Calculated properties

At the DFT (r2SCAN) level, SrPd2SnBi in No. 129 shows a states at the Fermi level per eV per atom of its element (Sr 4d) of 0.47, a states at the Fermi level per eV per atom of its element (Pd 4d) of 0.33, a states at the Fermi level per eV per atom of its element (Sn 5s) of 0.096, a states at the Fermi level per eV per atom of its element (Sn 5p) of 0.41, a states at the Fermi level per eV per atom of its element (Bi 6s) of 0.037 and a states at the Fermi level per eV per atom of its element (Bi 6p) of 0.71.
At the DFT (r2SCAN) level, CuRhS2 in No. 166 shows an electrons per atom (filled shells, Cu 3d) of 9.7, a band centre from the valence band top (filled shells, Cu 3d) of -1.89 eV, an electrons per atom (filled shells, Rh 4d) of 7.8, a band centre from the valence band top (filled shells, Rh 4d) of -2.53 eV, an electrons per atom (filled shells, S 3p) of 4.5 and a band centre from the valence band top (filled shells, S 3p) of -3.84 eV.